First-principles data

[HSE06+MBD-FI] hafnium tritelluride (HfTe3) in P21/m, scheme: MBD-FI, parts: layers: HSE06 exfoliation energy per unit area with many-body dispersion (MBD-FI) = 24.2 meV Å⁻²
[HSE06+MBD-FI (on r²SCAN+rVV10's structures)] MnCl2 in P-3m1, scheme: MBD-FI, parts: layers: HSE06 exfoliation energy per unit area with many-body dispersion (MBD-FI) = 9.1 meV Å⁻²
[HSE06+MBD-FI (on r²SCAN+rVV10's structures)] Sn2TeSe in Pmc21, scheme: MBD-FI, parts: layers: HSE06 exfoliation energy per unit area with many-body dispersion (MBD-FI) = 32.1 meV Å⁻²
[HSE06+MBD-FI] Nb3Si2Se4S2F6 in P3, scheme: MBD-FI, parts: layers: HSE06 exfoliation energy per unit area with many-body dispersion (MBD-FI) = 7.8 meV Å⁻²